BiNa [P4/mmm, No. 123] | PBEsol with spin–orbit coupling | temperature coefficient of resistance (TCR) at 300 K: 0.34 % per K | 77 K resistivity: 5.1 uOhm cm | 8 nm wire resistivity at 300 K along the best of three axes: 22 uOhm cm | current-weighted average electron MFP ⟨ℓ⟩ at 300 K: 8.6 nm | Drude relaxation time at 300 K: 7.2 fs | carrier thermal conductivity at 300 K according to the Wiedemann–Franz law: 33 W/(m K)
Pd2B [Pnnm] | r²SCAN | temperature coefficient of resistance (TCR) at 300 K: 0.37 % per K | 77 K resistivity: 2.1 uOhm cm | 8 nm wire resistivity at 300 K along the best of three axes: 18 uOhm cm | current-weighted average electron MFP ⟨ℓ⟩ at 300 K: 12 nm | Drude relaxation time at 300 K: 13 fs | carrier thermal conductivity at 300 K according to the Wiedemann–Franz law: 65 W/(m K)